Relaxed structures from a DFT study of Sc substituting for Al at the metastable form of the coincidence interface of Al3Sc(111) with N-terminated wurtzite AlN(000-1)

They can include metastable forms and reference structures, such as a clean host or a free molecule. Learned potentials proposed many of the starting structures, and made any amorphous part.

A slab (Al132N52Sc28, net moment 5.3 μB), relaxed in r2SCAN with the first 42 atoms held:
212
Lattice="11.5584 0 0 -5.7792 10.0099 0 0 0 37.69" pbc="T T F"
N 8.051 0.807 13.53
N -0.331 1.564 13.531
Al 9.42 2.101 13.467
N 8.975 3.933 13.534
N 4.977 0.054 13.588
N 2.796 2.352 13.649
N 5.889 3.166 13.575
N 0.543 4.616 13.584
N 3.635 5.432 13.571
N -1.694 6.969 13.589
N 1.389 7.705 13.645
N 4.478 8.525 13.577
N -3.926 9.286 13.589
N 6.724 6.248 13.651
Al 3.196 0.533 14.184
Al 6.301 1.373 14.181
Al 0.986 2.839 14.209
Al 4.128 3.683 14.192
Al 7.207 4.435 14.203
Al -1.216 5.163 14.187
Al 1.875 5.885 14.189
Al 4.902 6.737 14.185
Al -3.457 7.501 14.184
Al -0.384 8.271 14.18
Al 2.717 9.033 14.196
Al 5.828 9.775 14.185
Al -2.169 7.077 16.733
Al -3.611 9.604 16.727
Al -0.705 9.588 16.729
Al 6.504 2.029 16.802
Al 0.692 2.117 16.83
Sc 3.564 2.085 16.826
Al 5.026 4.549 16.766
Al 7.94 4.536 16.832
Al -0.761 4.61 16.803
Al 2.16 4.64 16.764
Sc 6.538 7.043 16.824
Sc 0.753 7.132 16.829
Al 3.672 7.075 16.76
Al 2.222 9.6 16.828
Al 5.111 9.616 16.797
Sc 9.395 2.08 16.916
N 3.197 0.56 6.543
N 4.081 3.641 6.535
N 1.849 5.937 6.541
N 4.965 6.726 6.502
N -3.476 7.491 6.543
N -0.372 8.258 6.521
N 6.308 1.322 6.554
N 0.954 2.856 6.591
N 7.194 4.409 6.555
N -1.257 5.18 6.567
N 2.743 9.027 6.561
N 5.852 9.805 6.617
Al 5.027 0.025 6.837
N 9.418 2.099 6.816
Al -1.645 6.962 6.844
Al 4.573 8.498 6.846
Al 8.044 0.843 6.875
Al -0.34 1.572 6.861
Al 2.69 2.372 6.864
Al 5.874 3.063 6.859
Al 9.017 3.919 6.877
Al 0.475 4.614 6.851
Al 3.677 5.483 6.854
Al 6.685 6.227 6.853
Al 1.35 7.754 6.86
Al -3.972 9.305 6.879
N 4.938 0.047 8.811
Al 9.409 2.093 8.835
N 2.799 2.338 8.799
N 5.852 3.176 8.799
N 0.547 4.694 8.817
N 3.613 5.412 8.801
N 6.763 6.225 8.794
N -1.725 6.995 8.816
N 1.422 7.725 8.798
N 4.48 8.504 8.818
N -3.885 9.273 8.816
N 8.06 0.766 8.89
N 8.932 3.927 8.89
N -0.351 1.591 8.968
Al 6.275 1.336 9.184
Al 0.999 2.884 9.187
Al -1.246 5.202 9.196
Al 4.957 6.719 9.204
Al -0.378 8.264 9.207
Al 5.85 9.776 9.173
Al 3.201 0.551 9.297
Al 4.082 3.639 9.289
Al 7.175 4.444 9.291
Al 1.856 5.946 9.293
Al -3.467 7.489 9.296
Al 2.735 8.998 9.297
N 6.266 1.353 11.15
N 3.184 0.56 11.219
N 1.027 2.88 11.163
N 4.085 3.642 11.205
N 7.165 4.452 11.204
N -1.225 5.2 11.16
N 1.861 5.949 11.211
N 4.963 6.714 11.17
N -3.479 7.484 11.22
N -0.361 8.263 11.181
N 2.719 8.991 11.211
N 5.865 9.748 11.152
Al 8.03 0.789 11.545
Al -0.317 1.567 11.459
N 9.405 2.106 11.456
Al 4.971 0.05 11.641
Al 8.966 3.957 11.552
Al 0.534 4.646 11.644
Al -1.687 6.975 11.644
Al 4.513 8.511 11.639
Al 2.766 2.359 11.68
Al 5.865 3.14 11.658
Al 3.638 5.439 11.653
Al 6.725 6.234 11.682
Al 1.392 7.724 11.68
Al -3.935 9.283 11.658
Sc 0.757 0.44 19.227
Al 3.627 0.398 19.17
Sc 6.516 0.378 19.221
Al 9.421 0.394 19.203
Al -0.712 2.943 19.205
Al 2.158 2.945 19.174
Al 5.07 2.906 19.155
Al 7.926 2.908 19.204
Sc -2.197 5.431 19.225
Al 0.717 5.419 19.154
Sc 3.619 5.42 19.228
Al 6.492 5.392 19.174
Al -3.596 7.937 19.171
Al -0.731 7.922 19.172
Al 2.206 7.92 19.174
Al 5.073 7.932 19.153
Sc 3.632 8.748 21.549
Al -0.702 1.249 21.566
Al 5.062 1.243 21.56
Al 7.951 1.239 21.563
Al 2.178 1.252 21.567
Sc 6.502 3.746 21.551
Al -2.164 3.761 21.566
Sc 0.732 3.762 21.552
Al 3.618 3.756 21.569
Al 5.064 6.246 21.568
Al -3.609 6.254 21.564
Al -0.719 6.257 21.558
Al 2.183 6.252 21.563
Al -5.039 8.759 21.563
Sc -2.158 8.754 21.552
Al 0.732 8.751 21.559
Al 0.734 2.083 23.923
Sc 3.621 2.082 23.948
Al 6.506 2.085 23.915
Sc 9.401 2.086 23.921
Al -0.712 4.587 23.929
Al 2.178 4.587 23.93
Al 5.069 4.584 23.927
Al 7.958 4.588 23.922
Al -2.155 7.089 23.931
Sc 0.729 7.086 23.934
Al 3.628 7.076 23.916
Sc 6.52 7.085 23.943
Al -3.593 9.588 23.933
Al -0.723 9.584 23.922
Al 2.173 9.588 23.91
Al 5.077 9.588 23.918
Sc 6.498 0.413 26.236
Sc 0.736 0.414 26.293
Al 3.626 0.398 26.326
Al 9.396 0.427 26.26
Al -0.727 2.912 26.279
Al 2.179 2.912 26.309
Al 5.063 2.913 26.313
Al 7.95 2.929 26.28
Sc -2.138 5.43 26.287
Al 0.736 5.43 26.324
Sc 3.636 5.42 26.299
Al 6.526 5.421 26.314
Al -3.573 7.926 26.331
Al -0.715 7.92 26.325
Al 2.154 7.908 26.273
Al 5.075 7.922 26.281
Al 8.027 1.315 28.547
Sc 0.688 3.68 28.631
Al 9.351 3.764 28.619
Al 0.746 8.781 28.588
Sc 3.592 8.752 28.554
Al 2.156 1.207 28.698
Al 5.147 1.218 28.742
Al 10.838 1.198 28.675
Sc 6.464 3.753 28.654
Al -3.565 6.242 28.713
Al 2.209 6.186 28.695
Al 5.059 6.256 28.694
Al -5.046 8.749 28.702
Al 3.58 3.783 28.759
Al -0.667 6.241 28.808
Sc -2.149 8.766 28.796
Al 0.928 7.385 30.789
Al 9.632 2.356 30.901
Sc 7.762 0.054 30.996
Al 0.77 1.998 31.043
Sc 3.633 2.021 31.008
Al 8.085 4.593 31.016
Sc 6.583 7.031 31.05
Al 3.629 7.156 30.986
Al 5.005 9.634 30.997
Al 4.883 4.662 31.066
Al -3.846 9.66 31.113
Sc 1.946 4.697 31.305

A slab (Al132N52Sc28, net moment 4 μB), relaxed in r2SCAN with the first 42 atoms held:
212
Lattice="11.5584 0 0 -5.7792 10.0099 0 0 0 37.69" pbc="T T F"
N 8.051 0.807 13.53
N -0.331 1.564 13.531
Al 9.42 2.101 13.467
N 8.975 3.933 13.534
N 4.977 0.054 13.588
N 2.796 2.352 13.649
N 5.889 3.166 13.575
N 0.543 4.616 13.584
N 3.635 5.432 13.571
N -1.694 6.969 13.589
N 1.389 7.705 13.645
N 4.478 8.525 13.577
N -3.926 9.286 13.589
N 6.724 6.248 13.651
Al 3.196 0.533 14.184
Al 6.301 1.373 14.181
Al 0.986 2.839 14.209
Al 4.128 3.683 14.192
Al 7.207 4.435 14.203
Al -1.216 5.163 14.187
Al 1.875 5.885 14.189
Al 4.902 6.737 14.185
Al -3.457 7.501 14.184
Al -0.384 8.271 14.18
Al 2.717 9.033 14.196
Al 5.828 9.775 14.185
Al -2.169 7.077 16.733
Al -3.611 9.604 16.727
Al -0.705 9.588 16.729
Al 6.504 2.029 16.802
Al 0.692 2.117 16.83
Sc 3.564 2.085 16.826
Al 5.026 4.549 16.766
Al 7.94 4.536 16.832
Al -0.761 4.61 16.803
Al 2.16 4.64 16.764
Sc 6.538 7.043 16.824
Sc 0.753 7.132 16.829
Al 3.672 7.075 16.76
Al 2.222 9.6 16.828
Al 5.111 9.616 16.797
Sc 9.395 2.08 16.916
N 3.196 0.56 6.544
N 4.08 3.641 6.536
N 1.848 5.937 6.542
N 4.964 6.726 6.502
N -3.476 7.491 6.544
N -0.372 8.258 6.521
N 6.308 1.322 6.554
N 0.953 2.855 6.598
N 7.194 4.409 6.556
N -1.257 5.18 6.566
N 2.742 9.027 6.562
N 5.851 9.805 6.626
Al 5.026 0.026 6.837
N 9.418 2.099 6.818
Al -1.645 6.962 6.844
Al 4.572 8.498 6.848
Al 8.044 0.843 6.877
Al -0.34 1.572 6.865
Al 2.689 2.372 6.866
Al 5.874 3.063 6.859
Al 9.016 3.919 6.878
Al 0.475 4.614 6.852
Al 3.677 5.483 6.855
Al 6.684 6.227 6.853
Al 1.35 7.754 6.861
Al -3.972 9.305 6.881
N 4.938 0.047 8.812
Al 9.407 2.094 8.838
N 2.8 2.338 8.8
N 5.852 3.176 8.799
N 0.546 4.696 8.818
N 3.613 5.411 8.801
N 6.762 6.225 8.795
N -1.725 6.995 8.816
N 1.421 7.725 8.799
N 4.478 8.502 8.819
N -3.884 9.272 8.818
N 8.059 0.767 8.891
N 8.932 3.928 8.89
N -0.353 1.592 8.976
Al 6.275 1.336 9.185
Al 0.999 2.886 9.184
Al -1.246 5.203 9.198
Al 4.956 6.718 9.206
Al -0.378 8.264 9.207
Al 5.85 9.775 9.169
Al 3.201 0.551 9.298
Al 4.082 3.639 9.289
Al 7.175 4.444 9.292
Al 1.855 5.946 9.293
Al -3.467 7.489 9.297
Al 2.734 8.998 9.298
N 3.183 0.56 11.219
N 6.265 1.353 11.151
N 1.028 2.881 11.162
N 4.085 3.642 11.205
N 7.164 4.453 11.204
N -1.225 5.2 11.161
N 1.861 5.95 11.211
N 4.963 6.714 11.171
N -3.479 7.484 11.22
N -0.361 8.263 11.182
N 2.719 8.991 11.211
N 5.865 9.747 11.151
Al -0.318 1.567 11.449
Al 8.029 0.789 11.546
N 9.404 2.106 11.456
Al 4.971 0.05 11.642
Al 8.965 3.958 11.553
Al 0.535 4.645 11.644
Al -1.688 6.975 11.644
Al 4.513 8.511 11.639
Al 2.765 2.359 11.68
Al 5.864 3.14 11.658
Al 3.638 5.439 11.653
Al 6.724 6.234 11.682
Al 1.392 7.724 11.68
Al -3.935 9.283 11.657
Sc 0.757 0.442 19.227
Al 3.628 0.399 19.171
Sc 6.517 0.378 19.222
Al 9.42 0.395 19.204
Al -0.711 2.945 19.206
Al 2.158 2.945 19.174
Al 5.07 2.905 19.154
Al 7.926 2.907 19.205
Sc -2.196 5.431 19.225
Al 0.717 5.419 19.155
Sc 3.619 5.42 19.226
Al 6.493 5.392 19.172
Al -3.595 7.937 19.169
Al -0.732 7.923 19.172
Al 2.206 7.921 19.174
Al 5.073 7.934 19.151
Sc 6.502 3.745 21.549
Sc 3.631 8.75 21.55
Al 5.068 1.24 21.562
Al 7.951 1.24 21.568
Al -0.704 1.25 21.569
Al 2.18 1.253 21.567
Al -2.164 3.759 21.569
Sc 0.731 3.762 21.554
Al 3.618 3.753 21.563
Al 5.064 6.247 21.558
Al -3.605 6.253 21.56
Al -0.719 6.257 21.56
Al 2.181 6.254 21.561
Al -5.04 8.762 21.556
Sc -2.157 8.754 21.553
Al 0.733 8.753 21.562
Al 0.732 2.087 23.932
Sc 3.622 2.077 23.941
Al 6.515 2.08 23.921
Sc 9.404 2.082 23.936
Al -0.717 4.587 23.932
Al 2.176 4.586 23.922
Al 5.069 4.583 23.912
Al 7.958 4.583 23.922
Al -2.155 7.088 23.934
Sc 0.731 7.087 23.937
Al 3.625 7.085 23.914
Sc 6.515 7.093 23.916
Al -3.589 9.587 23.932
Al -0.711 9.586 23.928
Al 2.173 9.592 23.922
Al 5.074 9.592 23.921
Sc 0.745 0.41 26.282
Al 3.637 0.399 26.329
Sc 6.511 0.419 26.273
Al 9.398 0.433 26.302
Al -0.725 2.908 26.319
Al 2.171 2.914 26.305
Al 5.061 2.899 26.283
Al 7.974 2.908 26.304
Sc -2.155 5.401 26.297
Al 0.723 5.42 26.313
Sc 3.637 5.412 26.269
Al 6.521 5.444 26.25
Al -3.579 7.924 26.309
Al -0.708 7.916 26.343
Al 2.17 7.923 26.289
Al 5.072 7.929 26.274
Sc 6.458 3.843 28.542
Al -0.648 1.228 28.621
Al 2.238 6.207 28.594
Al -3.574 6.267 28.646
Sc 3.623 8.766 28.608
Al 2.193 1.236 28.702
Al 7.979 1.314 28.731
Sc 0.691 3.76 28.669
Al 3.613 3.751 28.671
Al -0.746 6.253 28.716
Al 5.045 6.272 28.654
Al 0.758 8.728 28.671
Al -5.022 8.784 28.698
Al 5.23 1.225 28.815
Sc -2.141 8.774 28.782
Al 9.292 3.76 28.864
Al 0.901 6.945 30.791
Al 9.738 1.859 30.957
Sc 3.71 2.025 31.032
Al 2.243 4.53 31.003
Sc 6.6 7.001 30.952
Al 3.65 7.063 31.019
Al 0.846 2 31.052
Sc 7.056 2.744 31.148
Al 4.88 4.688 31.099
Al 5.123 9.487 31.079
Al -3.757 9.632 31.13
Sc 2.004 9.675 31.184
